Computed values

r²SCAN run on FePt2 (Cmcm, no. 63) finished: net magnetization = 1.08 T, DOS spin polarization at EF = -38 %
r²SCAN run on CaNi3ZnC (P6/mmm) finished: shortest Ni–C distance = 1.94 Å, shortest Ni–Zn distance = 2.53 Å, shortest Ca–Ni distance = 2.86 Å, shortest Ca–Zn distance = 2.97 Å